[r2SCAN] orthorhombic Cu4 Ni1 Zn1 (space group Cmmm): magnetic moment = 0.00 μ_B/atom
[r2SCAN+rVV10] triclinic Al6 Ge1 O48 Si16 Tc1 (space group P1): elastic shear modulus = 39 GPa, elastic modulus (E) = 95 GPa